crystal  symmetry  system  functional  remark  shortest interatomic distance from N in the bulk crystal (charge state +1) [Å]  Löwdin charge of N in the bulk, charge state +1 [e]  m_Hirshfeld(N) in the bulk, q = +1 [μB]
SiC  F-43m  interstitial N at the Si core of the Lomer edge dislocation, Burgers vector 1/2⟨110⟩, line along ⟨110⟩, glide plane (001), core structure: 5/7 ring, one defect per 12.3 Å of line  DFT-r2SCAN  the crystal between the cell's cores is strongly sheared  1.32  -0.62  0.11